Calculated properties

| compound | space group | system | functional | remark | result |
|---|---|---|---|---|---|
| RuCo$_2$NiSi$_8$ | #47 | (001) in-plane biaxial strain of -0.75% | r2SCAN | - | maximum first-shell Ru–neighbour separation r$_{max}$ 2.418 Å; (001) out-of-plane strain 0.723 % |
| SrNbAsO$_6$ | #149 | - | PBE | - | polycrystalline shear modulus in the Voigt-Reuss-Hill approximation 43.05 GPa; isotropic Young's modulus in the Voigt–Reuss–Hill (VRH) scheme 112.6 GPa; c$_{11}$ 219.7 GPa; c$_{12}$ 113.5 GPa; c$_{13}$ 48.72 GPa |
| Cd$_3$Hg$_2$Zn$_2$Te$_7$ | #160 | (0001) in-plane biaxial strain of +1.5% | PW91 | - | V/N 34.3 Å^3/atom |
| Co2Rh | I4/mcm | - | PBEsol | - | net magnetic moment μ 1.34 μB/atom |
| GeS | - | sheet, +1.6% uniaxial strain in its plane, at right angles to a shortest lattice vector | LDA | - | theoretical band gap E$_g$ 1.21 eV |
| RbCuTiN$_2$ | #115 | (110) in-plane biaxial strain of +0.8% | PBEsol | - | theoretical band gap E$_g$ 0.74 eV |
| YSn$_2$Pb | #123 | - | PBE | doubtful | mean Fermi speed 6.115 10⁵ m/s |
| Co3Ir3MoTi | #115 | - | PBEsol | - | formation enthalpy -0.36 eV/atom |
| SrCaVO$_4$ | #107 | - | r2SCAN | doubtful: it includes the strain energy of another functional's geometry | formation enthalpy -3.04 eV/atom |
| ordered Ba$_{0.5}$Sr$_{0.5}$O | #166 | (11$\bar{2}$0) in-plane biaxial strain of -1.2% | PBEsol | - | V/N 18.6 Å^3/atom |
| Ga$_2$AlPAs$_2$ | #156 | - | PET-MAD-S 1.6 (machine-learned potential) | - | V/N 22.0 Å^3/atom |
| AgAl$_3$ | #123 | (001) in-plane biaxial strain of -1% | PBE | doubtful | mean Fermi speed 9.833 10⁵ m/s; strain energy 1.932 meV atom⁻¹ |